According to PBE+D3(BJ), a 2D sheet of BiSbTe$_3$ [P2/m] (number of layers: 2) has a cleavage energy of 0.43 J/m². At the DFT (LDA) level, the (010) surface of GdYGe$_2$ [Amm2] (4.3 Å thin film) (remark: doubtful: it includes the strain energy of another functional's geometry) shows a surface energy of 1.95 J/m². At the DFT-PBE level, a neutral oxygen vacancy (site 1 of 2) in Na$_2$CO$_3$ [P$\bar{1}$] (supercell size: 36 atoms) shows a mean outward shift of the defect site's first shell of neighbours of -0.230 Å and a largest shift of a host atom of 0.426 Å. At the r2SCAN+D3(BJ) level, a sheet of BiSbS3 [C2/m] (1 layer) shows an electron effective mass of 0.17 electron masses. At the DFT-r2SCAN level, the (11-20) surface of Y2GaInN4 [R-3m] (5.0 Å film) shows an electron affinity of 3.20 eV. According to DFT-r2SCAN, Al$_6$As$_5$P [P31m] (remark: doubtful: it includes the strain energy of another functional's geometry) has a formation energy of -0.65 eV per atom. According to DFT-PBE, a substitutional indium impurity at the magnesium site (next to 3 Ge and 9 Mg) in Mg$_5$Ge [R32] (site fraction 1/20) (remark: doubtful) has a substitution energy of -0.17 eV. At the DFT-r2SCAN level, the (001) surface of FeB-type YNi (13.5 Å thin film) (remark: doubtful: the k-mesh, or the interpolation on it, may be too coarse) shows a density of states within about 0.2 eV of the Fermi level of 0.626 states/eV per atom.